Calculated properties

| Formula | Symmetry | Method | avg. Im ε_inter for λ from 800 to 2500 nm |
|---|---|---|---|
| Pt3Zn | #65 | r2SCAN meta-GGA | 38 |
| CaPtSn3 | #107 | r2SCAN meta-GGA | 40 |
| TaPt9Sn2 | P4/mmm | r2SCAN meta-GGA | 27 |
| CaLa3Al8 | P3m1 | r2SCAN meta-GGA | 46 |